At the revTPSS level, ordered SnS0.125Te0.875 in Pmmm (remark: doubtful: it includes the strain energy of another functional's geometry) shows a ΔHf of -0.3 eV/atom. According to PBE, PbSnMgS3 in I4mm has a harmonic mean of the directional hole effective masses of 0.188 m0.